Calculated properties

Crystal & Space group & Functional & Minimum Ni–Cl interatomic distance [angstrom] & Minimum Mg–Cl interatomic distance [angstrom] \\
\hline
MgNiCl4 & Imma, No. 74 & r²SCAN+U & 2.43 & 2.50 \\